r2SCAN+D3(BJ) predicts that LaHCl₂ (P6₃/mmc, hexagonal) has a heat of formation of -2.2 eV/atom. PET-OMAD-S (machine-learned potential) gives W2Ru5Ir (Amm2) a heat of formation of -0.2 eV/atom. vdW-DF-C09 gives SnTi (P6₃/mmc, hexagonal) a heat of formation of -0.1 eV/atom. DFT (PBEsol) gives SrLiP (P4/nmm, tetragonal) a heat of formation of -1.0 eV/atom. RPA@r2SCAN predicts that NbGaCa₂O₆ (I4/m, tetragonal) has a heat of formation of -2.9 eV/atom. rev-vdW-DF2 gives BiSbTe5 (Cm) a heat of formation of 0.0 eV/atom. r2SCAN meta-GGA predicts that GaNiZnBa (R3m, rhombohedral) has a heat of formation of -0.3 eV/atom. HSE06 hybrid DFT predicts that Zn₂MgMo (P4/mmm, tetragonal) (remark: doubtful: it includes the strain energy of another functional's geometry) has a heat of formation of 0.1 eV/atom. revTPSS gives zircon-type yttrium vanadate (remark: doubtful: it includes the strain energy of another functional's geometry) a heat of formation of -3.0 eV/atom. optB86b-vdW predicts that PdCaN (P4₂/mmc, tetragonal) has a heat of formation of -0.7 eV/atom. rev-vdW-DF2 gives PbSrTeO₆ (P312, trigonal) (remark: doubtful: it includes the strain energy of another functional's geometry) a heat of formation of -1.7 eV/atom. HSE06 hybrid DFT predicts that LiBeAs (P63mc) (remark: doubtful: it includes the strain energy of another functional's geometry) has a heat of formation of -0.6 eV/atom. RPA@r2SCAN gives HfSnS3Te (P3m1) a heat of formation of -1.0 eV/atom. DFT (PBEsol) gives Fe₄Y₂Si₃Ge (Amm2, orthorhombic) a heat of formation of -0.7 eV/atom. PET-MAD-S 1.6 (machine-learned potential) gives sodium germyl (NaGeH₃) (P2₁/m, monoclinic) a heat of formation of -0.1 eV/atom. DFT-LDA gives W₃Ru₂C₂N₃ (P6̄m2, hexagonal) a heat of formation of 0.0 eV/atom. MACE-MPA-0 (machine-learned potential) predicts that Al₃Ga₄P₄As₃ (R3m, rhombohedral) has a heat of formation of -0.5 eV/atom. r2SCAN+D3(BJ)-ATM gives MgCd3Te3S (Cm) (remark: doubtful: it includes the strain energy of another functional's geometry) a heat of formation of -0.7 eV/atom. HSE06 hybrid DFT predicts that SnGa₂Al₂As₂Se (C2, monoclinic) has a heat of formation of -0.4 eV/atom. DFT-LDA gives In₂AgLiSe₄ (I4̄, tetragonal) (remark: doubtful: it includes the strain energy of another functional's geometry) a heat of formation of -0.6 eV/atom. r2SCAN+SOC gives Cu₂AuHf₃ (P4/mmm, tetragonal) a heat of formation of -0.2 eV/atom. r2SCAN+rVV10 gives MoRu3Co2 (P-6m2) a heat of formation of 0.2 eV/atom. r2SCAN meta-GGA gives Ga₂Au₄YLa₅ (I4mm, tetragonal) a heat of formation of -0.8 eV/atom. r2SCAN meta-GGA gives In₃PO₇ (R3m, rhombohedral) a heat of formation of -2.0 eV/atom.